Q: What does r2SCAN ΔSCF on r2SCAN+rVV10 geometries give for a C atom (in C9H21O3Ti; bonded to H, O and 2 C; one of 3 alike) of the adsorbed product of the step O-H* + Ti(OiPr)4 → O-Ti(OiPr)3* + iPrOH on hydroxylated anatase TiO2(001), with 4.7 terminal OH per nm² (coverage 0.78 per nm²) (remark: not checked against measurements; the real surface's full reconstruction is left out; the product may have lower forms)?
A: The core-level C 1s binding-energy shift (relative to C bonded to H, O and 2 C in gaseous Ti(OiPr)4) is -0.44 eV and the initial-state part of the C 1s shift (relative to C bonded to H, O and 2 C in gaseous Ti(OiPr)4) is 0.58 eV.

Task: estimate the PBEsol ΔSCF on r2SCAN+rVV10 geometries result for a C atom (in C9H21O3Ti; bonded to H, O and 2 C; C-O 1.42 Å, C-C 1.52 Å) of the adsorbed product of the step Ti(OiPr)4 → Ti(OiPr)3* + OiPr* on bare wurtzite ZnO(10-10) (coverage 0.75 per nm²) (remark: not checked against measurements; the product may have lower forms).
Answer: core-level C 1s binding-energy shift (relative to C bonded to H, O and 2 C in gaseous Ti(OiPr)4) 0.57 eV

Q: What does PBEsol ΔSCF on r2SCAN+rVV10 geometries give for a C atom (in C3H9Si; bonded to 3 H and Si; one of 3 alike) of reacted SiMe3Cl (split into C3H9FSi (with F from the slab, with no bond to the surface) and Cl (on In)) on fluorinated bixbyite In2O3(111) surface (3.4 bridging F/nm²) (coverage = 0.56/nm2) (remark: not checked against measurements; other products may be lower)?
A: The core-level C 1s binding-energy shift (relative to C bonded to 3 H and Si in gaseous SiMe3Cl) is -0.38 eV.

Q: What does r2SCAN ΔSCF on r2SCAN+rVV10 geometries give for a C atom (bonded to H and 2 C, and to 3 Mo of the surface) of intact adsorbed RuCp2 on adsorbate-free Mo(110) (coverage = 0.89/nm2) (remark: not checked against measurements; partly dissociated, with a bond stretched by over 18%)?
A: The core-level C 1s binding-energy shift (relative to C bonded to H, 2 C and Ru in gaseous RuCp2, after adding the adsorbate-free surface's work function) is -1.08 eV, the initial-state part of the C 1s shift (relative to C bonded to H, 2 C and Ru in gaseous RuCp2, after adding the adsorbate-free surface's work function) is 1.67 eV and the final-state (screening) part of the C 1s shift (relative to C bonded to H, 2 C and Ru in gaseous RuCp2, after adding the adsorbate-free surface's work function) is -2.75 eV.

Q: What does CCSD(T) with a fixed core hole on r2SCAN+rVV10 geometries give for a C atom (bonded to 3 H and C; one of 3 alike) of gaseous tert-butylamine (tBuNH2) (isolated molecule)?
A: The core-level C 1s binding-energy shift (relative to C bonded to 4 H in gaseous CH4) is -0.47 eV.

Task: estimate the PBEsol ΔSCF on r2SCAN+rVV10 geometries result for a C atom (bonded to H, 2 C and Ru; C-C 1.42 to 1.43 Å, C-Ru 2.22 Å; one of 3 alike) of intact adsorbed Ru(EtCp)2 on bare RuAl(110) (coverage 1.00 per nm²) (remark: not checked against measurements; partly dissociated, with a bond stretched by over 18%; at best metastable, as a reacted form is lower; a charge-transfer final state, so the main line may lie higher).
Answer: core-level C 1s binding-energy shift (relative to C bonded to H, 2 C and Ru in gaseous Ru(EtCp)2, a mean over 3 such atoms, after adding the adsorbate-free surface's work function) -0.23 eV

Task: estimate the PBEsol ΔSCF on r2SCAN+rVV10 geometries result for a C atom (bonded to 3 H and Si; one of 3 alike) of intact adsorbed SiMe3(NMe2) on clean In0.5Ga0.5As(110) (coverage = 0.69/nm2) (remark: not checked against measurements; the alloy is an ordered stand-in).
Answer: core-level C 1s binding-energy shift (relative to C bonded to 3 H and Si in gaseous SiMe3(NMe2)) -0.28 eV

Q: What does HSE06 ΔSCF on r2SCAN+rVV10 geometries give for a C atom (in CH3; bonded to 3 H, and to In of the surface) of the adsorbed product of the step AlMe3 → AlMe2* + Me* on clean InP(110) (coverage = 0.68/nm2) (remark: not checked against measurements; the product may have lower forms)?
A: The core-level C 1s binding-energy shift (relative to C bonded to 3 H and Al in gaseous AlMe3) is -1.65 eV.